First-principles data

Compound, Space group, Case, Functional, Result, measured
Heusler Co2MnGa, Fm-3m, -0.8% uniaxial strain along [110], LDA+SOC, electronic DOS in a window of about ±0.2 eV centered on the Fermi energy 0.580 states/eV per atom; maximum local spin moment 2.584 Bohr magnetons; maximum absolute local orbital moment 0.019 Bohr magnetons, "unstrained Co2MnGa (L21, Fm-3m): ordered moment 3 μB (for Mn)"
RhPt5, Cmmm, -1.5% biaxial strain in the (010) plane, PBEsol, electronic DOS in a window of about ±0.2 eV centered on the Fermi energy 1.787 states/eV per atom; strain energy Es 7.314 meV/atom; mean in-plane normal stress in the tension-positive convention -5.501 GPa, -
PtGe2, Pnnm, -, r2SCAN+SOC, electronic DOS in a window of about ±0.2 eV centered on the Fermi energy 0.359 states/eV per atom, -
VHf₂S₃Se₃, P3m1, keeping the VPt₂S₃Se₃ lattice, PBEsol, electronic DOS in a window of about ±0.2 eV centered on the Fermi energy 0.310 states/eV per atom; spin polarization near the Fermi level 63.65 %; maximum local spin moment 1.587 Bohr magnetons, -